Simulation summary

[r²SCAN] Ti2CAs in No. 160: Ti 3d partial density of states at the Fermi level per eV per Ti atom = 0.91, C 2p partial density of states at the Fermi level per eV per C atom = 0.11, As 4s partial density of states at the Fermi level per eV per As atom = 0.013, As 4p partial density of states at the Fermi level per eV per As atom = 0.53
[r²SCAN] Ga4Cu2PdCa in No. 166: Ca 3d partial density of states at the Fermi level per eV per Ca atom = 0.31, Pd 4d partial density of states at the Fermi level per eV per Pd atom = 0.24, Cu 3d partial density of states at the Fermi level per eV per Cu atom = 0.094, Ga 4s partial density of states at the Fermi level per eV per Ga atom = 0.043, Ga 4p partial density of states at the Fermi level per eV per Ga atom = 0.35
[r²SCAN] IrBa3C4 in No. 12: Ba 5d partial density of states at the Fermi level per eV per Ba atom = 0.55, Ir 5d partial density of states at the Fermi level per eV per Ir atom = 0.15, C 2p partial density of states at the Fermi level per eV per C atom = 0.18
[r²SCAN] Ga2Mg in No. 55: Ga 4s partial density of states at the Fermi level per eV per Ga atom = 0.072, Ga 4p partial density of states at the Fermi level per eV per Ga atom = 0.26
[r²SCAN] Au2Sr2Ba3 in No. 12: Ba 5d partial density of states at the Fermi level per eV per Ba atom = 0.82, Sr 4d partial density of states at the Fermi level per eV per Sr atom = 0.59, Au 5d partial density of states at the Fermi level per eV per Au atom = 0.025
[r²SCAN] Ba6NiPd in P-31c: Ba 5d partial density of states at the Fermi level per eV per Ba atom = 0.59, Ni 3d partial density of states at the Fermi level per eV per Ni atom = 0.12, Pd 4d partial density of states at the Fermi level per eV per Pd atom = 0.045
[r²SCAN] Al7Cu16Tm6 in No. 225: Tm 5d partial density of states at the Fermi level per eV per Tm atom = 0.90, Cu 3d partial density of states at the Fermi level per eV per Cu atom = 0.11, Al 3p partial density of states at the Fermi level per eV per Al atom = 0.47
[r²SCAN+rVV10] Bi4SnSr in No. 12: Sr 4d partial density of states at the Fermi level per eV per Sr atom = 0.15, Sn 5s partial density of states at the Fermi level per eV per Sn atom = 0.062, Sn 5p partial density of states at the Fermi level per eV per Sn atom = 0.27, Bi 6s partial density of states at the Fermi level per eV per Bi atom = 0.030, Bi 6p partial density of states at the Fermi level per eV per Bi atom = 0.34